perturbation theory (r2SCAN) gives Ca3Cu2Zn2P4 [P-3m1] (temperature: 300, bands: hse06, carriers: electrons, doping: 19) an ion-clamped dielectric constant passed to AMSET of 10.6. r2SCAN gives YHfZr4GeNbO16 [#111] a compression modulus of 192 GPa. As measured, Nb0.8Sn0.2 (alloy, A15 (Cr3O type), Pm-3n) has a superconducting temperature of 5.6 K (highly disordered, fired at 1800 C for 3 h). isotropic Eliashberg theory in r2SCAN gives SnNb4 [#65] an isotropic Eliashberg Tc of 12.1 K. r2SCAN+rVV10 predicts that Ga2TlKTe3 [#10] has a compression modulus of 25 GPa. r2SCAN gives chalcopyrite FeAgSe2 a shear elastic modulus of 13 GPa and a modulus of elasticity in tension of 37 GPa. r2SCANh predicts that AlZnON [#109] has a static dielectric constant κ of 27.5. r2SCAN gives a Sn5Ca(20-21) slab [#164] a surface energy of 0.42 J/m². r2SCAN gives the (331) surface of ScRh2In [Fm-3m] a workfunction of 3.89 eV. TASK gives alpha-Mg3As2 a calculated offset of the lowest direct gap above the band gap from the TASK meta-GGA of 0.00 eV. r2SCAN+U gives V3Ga2Na3O12 [#15] (temperature: 300) a c-axis lattice thermal conductivity at 300 K from the Boltzmann transport equation with r2SCAN+U of 1.75 W/m-K. r2SCAN predicts that an AlGa3La2N6(100) slab [#1] has a surface energy of 1.37 J/m². HSE06 predicts that V2Cu5LiS8 [#111] (temperature: 300) has a HSE06 κph(300 K) along the crystallographic c axis from the Peierls–Boltzmann equation of 3.44 W/m-K. r2SCAN predicts that CuPaC2 [#129] has a shear elastic modulus of 119 GPa and a modulus of elasticity in tension of 302 GPa. r2SCAN with independent particles and HSE06's gap, where absorption reaches 1 per μm gives Al5GaTe9 [#8] (gap: HSE06, wavelength: 589, thickness: 500) (remark: by direct transitions alone, 0.28 eV above the indirect gap) a photon energy at which the absorption coefficient reaches 1 μm⁻¹ of 1.65 eV. r2SCAN predicts that NdCu2Ga2 [I4/mmm] (remark: 4f moments left out) has a net spin moment of 0.00 μB per atom. Boltzmann equation in PET-MAD, on a structure that the potential relaxed and DFT didn't gives CuTaO3 [C2/m] (temperature: 300) an orientationally averaged κph at T = 300 K from the BTE with MLIP force constants of 2.62 W/m-K, a largest principal value of the lattice thermal conductivity tensor at 300 K (machine learning interatomic potential, phonon BTE) of 4.17 W/m-K, a lattice contribution to the thermal conductivity at 300 K, minimized over direction (Boltzmann equation, ML interatomic potential) of 1.38 W/m-K, an anisotropy factor κ_lat(max)/κ_lat(min) at T = 300 K from the BTE with MLIP force constants of 3.02, a mean phonon thermal conductivity κph at 300 K for isotopically pure material (Boltzmann transport, machine-learned force field) of 2.63 W/m-K and a MLIP-BTE average phonon linewidth normalized by frequency at 300 K of 3.00 %. Boltzmann equation in PET-OMat, on a structure that the potential relaxed and DFT didn't predicts that Ni8Bi8O23 [#26] (temperature: 300) has an off-diagonal share of the lattice thermal conductivity at 300 K in an MLIP-based BTE calculation of 16.34 %, a relative contribution of four-phonon processes to the scattering of heat-carrying modes at 300 K, from the Boltzmann transport equation with a machine-learned potential of 3.7 %, a MLIP-BTE mean free path Λ50 at 50% thermal conductivity accumulation at 300 K of 60.8 nm, an a-axis lattice thermal conductivity at 300 K (BTE, machine-learned potential) of 2.49 W/m-K, a lattice thermal conductivity along the b axis at 300 K from the Boltzmann transport equation with a machine-learning potential of 1.99 W/m-K and a MLIP-based BTE lattice thermal conductivity along c at 300 K of 2.35 W/m-K. r2SCAN+U predicts that Li2ZnTiO4 [I-42m] has a formation energy per atom of -2.53 eV per atom. r2SCAN gives TlAgAl2Si2O8 [R3] a mass per unit volume of 3.65 g/cc, an energy above the convex hull of competing phases of 48 meV per atom and a cohesive energy of 5.74 eV per atom. r2SCAN+rVV10 gives HgTe6 [#5] a formation energy per atom of -0.04 eV per atom. Meep, on PBEsol gives Os2YGe2 [#139] (gap: HSE06) a mask ΔBF between two pitches of 5.2 nm and an image contrast of the mask's dense lines of 96.8 %. r2SCAN gives Tl4Pd2Li3 [#164] a net spin moment of 0.00 μB per atom. r2SCAN predicts that Hg2Sb2O7 [C2/c] has a shear elastic modulus of 71 GPa and a modulus of elasticity in tension of 187 GPa. r2SCAN gives CaB2O4 [#192] a net spin moment of 0.00 μB per atom. Boltzmann equation in PET-MAD, on a structure that the potential relaxed and DFT didn't predicts that AlAsO4 [#109] (temperature: 300) has an off-diagonal share of the lattice thermal conductivity at 300 K in an MLIP-based BTE calculation of 2.11 %, a relative contribution of four-phonon processes to the scattering of heat-carrying modes at 300 K, from the Boltzmann transport equation with a machine-learned potential of 2.8 %, a MLIP-BTE mean free path Λ50 at 50% thermal conductivity accumulation at 300 K of 67.6 nm, an a-axis lattice thermal conductivity at 300 K (BTE, machine-learned potential) of 24.36 W/m-K, a lattice thermal conductivity along the b axis at 300 K from the Boltzmann transport equation with a machine-learning potential of 24.36 W/m-K and a MLIP-based BTE lattice thermal conductivity along c at 300 K of 31.12 W/m-K. HSE06 gives LaI3 [#167] a calculated Eg^dir of 3.96 eV. PBEsol predicts that Ti2BS [#166] has a net spin moment of 0.00 μB per atom. r2SCAN gives Pt7Fe3 [#12] a compression modulus of 234 GPa. r2SCAN gives AuSr3Si5 [#189] a calculated band gap Eg of 0.00 eV. r2SCAN gives Mn3Fe4Co8Ni [Pm-3m] a volume of 11.4 Å³/atom. Boltzmann equation in r2SCAN+U predicts that Ta3MgCu4O12 [#146] (temperature: 300) (remark: without scattering by spins) has a r2SCAN+U direction-averaged lattice thermal conductivity κL at 300 K of 4.55 W/m-K, a lattice thermal conductivity along the least conductive direction at 300 K (BTE, r2SCAN+U) of 4.36 W/m-K and a κ_lat anisotropy ratio (max/min) at 300 K from BTE calculations using r2SCAN with a Hubbard U correction of 1.14. optB86b-vdW predicts that Mo2SiS6 [#164] has a volume of 18.0 Å³/atom.